With DFT-PBEsol, we obtain for the (100) surface of CsAgCdTe2 (I-4m2) (4.6 Å film) an EA of 3.18 eV.
Calculations on trigonal Al4PAsSb2(11-20) (P3m1, No. 156) (6.2 Å film) with PET-OMAD-S+D3(BJ) (machine-learned potential) yield a surface formation energy of 0.87 J m⁻².
With DFT-HSE06, we obtain for a (100) surface slab of CuWTi (about 8 Å thick (on the ordered crystal's own axes), with Pt for the outermost Cu) a density of states N(E) averaged over approximately E_F ± 0.2 eV of 0.459 states/eV per atom.
With HSEsol, we obtain for monoclinic Zn7Pd2Sc3 (C2/m, No. 12) a density of states N(E) averaged over approximately E_F ± 0.4 eV of 0.531 states/eV per atom.
Calculations on monoclinic Fe4Si5Ge3 (C2, No. 5) with DFT-r2SCAN yield a crystal density of 5.286 g cm⁻³, a mean distance to the closest neighbouring atom of 2.240 Å, a lattice parameter a of 9.852 Å, a unit-cell edge length b of 7.987 Å, a cell parameter along the c axis of 5.685 Å and a cell angle beta (conventional cell) of 125.2 °.
With DFT-PBEsol, we obtain for cubic SnCd3Te4 (Pm-3m, No. 221) a transverse wave speed c_T in a polycrystalline solid of 1.889 km s⁻¹ and a Θ_D (elastic) of 207.2 K.
With DFT-r2SCAN, we obtain for the (11-20) surface of LiSrZnF6 (P312) (10.3 Å film) a mean distance to the closest neighbouring atom of 1.944 Å, a height difference between the highest and lowest nuclei in the film of 9.758 Å and a shortest interatomic distance d_min of 1.825 Å.
Calculations on monoclinic MnKCl3(001) (P21/m, No. 11) (8.0 Å film) with DFT-HSE06 (remark: not the ground state) yield a mean distance to the closest neighbouring atom of 2.544 Å, a height difference between the highest and lowest nuclei in the film of 5.798 Å and a shortest interatomic distance d_min of 2.321 Å.
With r²SCAN+rVV10, we obtain for Te(Sb) (site 4 of 5) in orthorhombic Al3Ga3PSb5 (Pmm2, No. 25) (1 in 10) (remark: doubtful) a substitution energy E_sub of 0.39 eV.
Calculations on N substituting for C (next to 4 Si) in TiSi4C5 (Imm2) (1 in 25) with DFT-PBEsol yield a calculated widest DOS gap near the Fermi level E_F of 1.188 eV and a calculated HOMO-LUMO gap of 0.000 eV.
Calculations on a neutral Ge-on-Si antisite (next to 4 Ge) in SiGe (R3) (32-atom cell, Ge-rich) with DFT (LDA) (remark: doubtful: it includes the strain energy of another functional's geometry) yield a ΔE_f of 0.24 eV.
Calculations on tetragonal Pt3Rh(100) (I4/mmm, No. 139) (3.9 Å film) with WC (remark: doubtful: it includes the strain energy of another functional's geometry) yield a surface formation energy of 2.50 J m⁻².
Calculations on cubic AgAuMg2(110) (Fm-3m, No. 225) (9.2 Å film) with DFT (LDA) yield a work function Φ of 4.36 eV.
Calculations on neutral v(Se) (next to 2 Sn and 1 Ti) in a sheet of SnTiS3Se (36-atom cell, from the pure elements) with DFT-r2SCAN yield a ΔE_f of 1.22 eV.
Calculations on hexagonal Cu3Mg3Ca(0001) (P63/m, No. 176) (10.6 Å film) with SG4 yield a work function Φ of 3.39 eV.
Calculations on the (010) surface of Fe2Zr3Si4 (C2/m) (3.9 Å film) with DFT (LDA) (remark: doubtful: it includes the strain energy of another functional's geometry) yield a surface formation energy of 2.47 J m⁻².
Calculations on Pd substituting for Au in WPt6Au (P4/mmm) (1 in 4) with MS-B86bl (remark: doubtful: it includes the strain energy of another functional's geometry) yield a substitution energy E_sub of -0.30 eV.
With DFT-HSE06, we obtain for Pb(In) (4-fold site) in rhombohedral Ga2In2N3As (R3m, No. 160) (1 in 8) a density of states N(E) averaged over approximately E_F ± 0.4 eV of 0.101 states/eV per atom.
Calculations on neutral S(i) in orthorhombic ReMo2NbS8 (Imm2, No. 44) (24-atom cell, from the pure elements) with r²SCAN+D3(BJ) (remark: doubtful: the cells may differ in a second way, such as a distortion that only some of them made, so their differences needn't come from the stated change) yield a ΔE_f of 2.46 eV.
Calculations on orthorhombic Al6CuRh5(001) (Immm, No. 71) (19.1 Å film) with r²SCAN+rVV10+SOC yield a work function Φ of 4.86 eV.
Calculations on a (11-20) surface slab of ZnPt2Ge2 (about 9 Å thick (on the ordered crystal's own axes), with Pd for the outermost Pt) with DFT-HSE06 yield a density of states N(E) averaged over approximately E_F ± 0.2 eV of 0.243 states/eV per atom.
Calculations on the (0001) surface of Ta5Mo2 (R-3m) (19.5 Å film) with DFT-HSE06 (remark: doubtful: it includes the strain energy of another functional's geometry) yield a surface formation energy of 3.62 J m⁻².
With DFT-r2SCAN, we obtain for triclinic AlGaIn2O6 (P1, No. 1) a calculated widest DOS gap near the Fermi level E_F of 2.037 eV and a calculated HOMO-LUMO gap of 2.037 eV.
With DFT-r2SCAN, we obtain for neutral Fe(Y) in rhombohedral Fe9Y2La (R-3m, No. 166) (36-atom cell) a density of states N(E) averaged over approximately E_F ± 0.4 eV of 0.753 states/eV per atom, a degree of spin polarisation around E_F of -60.31 %, a M_tot per cell of 61.32 μ_B and a largest local magnetic moment (spin contribution) of 3.057 μ_B.